Computed values

| Crystal | Symmetry | System | Theory | Remark | Mean distance from O to 3 In neighbours (for the other of the defect's two O, 64-site cell, one k-point) [Å] | Mean distance from O to 3 In neighbours (for one of the defect's two O, 64-site cell, one k-point) [Å] |
|---|---|---|---|---|---|---|
| zinc blende InP | F-43m | O_P–O_P pair, defect charge +2, point group C2v | HSE06 at r2SCAN's lattice | the structure may be metastable in r2SCAN | 2.202 | 2.195 |